Computed values

## amorphous indium gallium oxide with an atomic In:Ga ratio of 1:2, O atom (bonded to 1 In and 2 Ga; 3.69 Å from the defect) at an O vacancy holding two H (charge 0; as two H on metals; the missing O was bonded to 4 Ga; nearest metals Ga at 1.6 Å, Ga at 2.1 Å, Ga at 2.3 Å, Ga at 2.3 Å and Ga at 3.2 Å)
r²SCAN results
remark: not checked against measurements; a learned potential made the glass; with the core hole its sign may differ
initial-state O 1s binding energy relative to the average for oxygen in the defect-free film: -0.02 eV
defect-induced initial-state shift in the O 1s binding energy of the same atom: 0.18 eV

## amorphous InGaZnO4 quenched at 270 K/ps, O atom (bonded to 2 In and 1 Ga; 3.66 Å from the defect) at an O vacancy (charge 0; the missing O was bonded to 2 In and 1 Ga; nearest metals In at 1.7 Å, In at 1.8 Å, Ga at 2.4 Å, Ga at 3.5 Å and In at 3.7 Å)
r²SCAN results
remark: not checked against measurements; a learned potential made the glass; includes a lasting rearrangement of the glass; with the core hole its sign may differ
initial-state O 1s binding energy relative to the average for oxygen in the defect-free film: -0.13 eV
defect-induced initial-state shift in the O 1s binding energy of the same atom: -0.02 eV